{"formula": "Ba2PbUO6", "sg": "Fm-3m", "case": "holes in the valence band", "xc": "r2SCAN + spin-orbit coupling", "remark": "The undoped crystal's own electrons and holes change the coefficient by 10 μV/K or more up to 10¹⁸ per cm³ at 900 K, and the second set's often at heavier doping and lower temperature too. Those values hang on the gap, and on giving electrons and holes the same relaxation time. r2SCAN usually makes a gap too narrow. HSE06 gives these bands a gap of 2.46 eV", "Seebeck coefficient α for a doping density of 1e+18/cm³ at 900 K [μV/K]": 693, "Seebeck coefficient α for a doping density of 1e+19/cm³ at 900 K [μV/K]": 606, "Seebeck coefficient α for a doping density of 1e+20/cm³ at 900 K [μV/K]": 416, "Seebeck coefficient α for a doping density of 1e+21/cm³ at 900 K [μV/K]": 216}